Computed values

TASK predicts that interstitial H near the interface of amorphous SiO2 on β-Ga2O3(010) (3.4 Å into the amorphous SiO2 from interface 1, bonded to 1 O at charge +1, bonded to 1 Si at charge -1) (remark: one site in one model; its depth differs with its charge; the same calculation in HSE06 missed its lab check) has a transition level above valence band of β-Ga2O3 (+1/-1) of 3.53 eV.